formula  symmetry  case  functional  remark  result
Pt₅NiAs  Pmmm, #47  germanium-for-arsenic substitution, site fraction 1/4  PET-OMat-S (machine-learned potential)  -  ΔE_sub -0.44 eV
half-Heusler MgPdSb  -  (110) face, 15.5 Å thick  DFT (LDA)  -  electron work function 4.66 eV
LaYAl2  Fm-3m  Ni substituting for Al, 1 in 16  r2SCAN+rVV10  doubtful  ΔE_sub 0.97 eV
In₆NPAs₄  Pm, #6  neutral vacancy on the indium sublattice (site 1 of 6), cell size N_atoms = 24  r2SCAN+D4  doubtful: the moment doesn't fit the electron count, so bands are partly filled on this k-mesh  computed HOMO-LUMO gap 0.000 eV
WTe₂  -  selenium-for-tellurium substitution in a sheet, dopant: Se, 4.17%  hybrid DFT (HSE06)  -  electron affinity (EA) 3.48 eV
Co₃AgCu₃  R3m, #160  -  MS-PBEl  -  net spin moment 0.74 μB/atom
MoRh5Ga4  P4/mmm  (110) surface, 8.1 Å film  hybrid DFT (HSE06)  doubtful: it includes the strain energy of another functional's geometry  specific surface energy 1.73 J/m^2
BaAg₂Bi₂  P1̄, #2  -  DFT (r2SCAN)  -  a 4.897 Å; unit-cell edge length b 4.957 Å; c-axis length 12.12 Å